First-principles data

With DFT-PBEsol, we obtain for MgZnO2 in P3m1 (-1.2% biaxial strain in the (0001) plane) a mean electron effective mass of 0.26 electron masses.

With DFT-PBEsol, we obtain for Cs2Ni3P2I2 in Fmm2 (+1% biaxial strain in the (100) plane, other dimensions held) a mean electron effective mass of 0.78 electron masses.